First-principles data

* α-cristobalite SiO2(101) with a single-silanol density of 4.9 nm⁻², band of the antisymmetric Hf-Cl stretch of Cl bonded to Hf (one mode per cell) at the reacting site after the step Zn-O-H* + HfCl4 → Zn-O-HfCl3* + HCl (earlier: ZnMe2 binds at O-H and loses Me as CH4, then H2O replaces the grafted group's Me with OH, releasing CH4), 1.6 nm² cell: PBEsol (remark: such values missed their lab check in r2SCAN+rVV10; the product may have lower forms; less sure, as it couples to atoms that were held) band position (harmonic approximation) 387 cm^-1